Computed values

Formula & Symmetry & System & Functional & Remark & Result \\
\hline
tetragonal ordered Hf$_{0.5}$Zr$_{0.5}$GeAs & P4mm & neutral zirconium antisite on the hafnium site, 24-atom cell, μ$_i$ = μ$_i$(pure element) & DFT-HSE06 & doubtful: it includes the strain energy of another functional's geometry & E$_{form}$ -0.3 eV \\
tetragonal ordered ScSe$_{0.8}$S$_{0.2}$ & I4/m & tellurium atom occupying a selenium lattice site, 1/12 substitution & DFT-r2SCAN & - & N(E) within ~0.4 eV of E$_F$ 0.493 states/eV per atom \\
Ba2ScAuO6 & Fm-3m & F substituting for O, 1 in 24 & DFT-r2SCAN & - & net spin magnetic moment per cell 1 μ_B; maximum local spin moment 0.397 μ_B \\
cubic NaSrAs & F$\bar{4}$3m & - & DFT-PBEsol & without LO-TO splitting & ω$_{max}$(Γ) 161 cm^-1 \\
monoclinic V$_7$W$_2$Mo$_2$(100) slab & C2/m & t$_{film}$ = 5.4 Å & HSE03 & - & calculated band gap E$_g$ 0.0 eV \\
tetragonal BaPtGa$_3$ & I4mm & - & optB88-vdW & doubtful: it includes the strain energy of another functional's geometry & formation energy per atom -0.7 eV per atom \\
tetragonal Nb$_5$O$_2$ & I4/mmm & - & PBEsol+DMFT & - & maximum PM-phase persistent d-shell moment 0.124 μ_B; maximum short-time (τ = 0) d-shell moment 1.717 μ_B; mass enhancement factor 1.130 \\
monoclinic ordered Hf$_{0.75}$Ti$_{0.25}$S$_{1.25}$Se$_{0.75}$ & Cm & nanosheet, 2 ML & rVV10 & - & CBM depth below vacuum 5.5 eV \\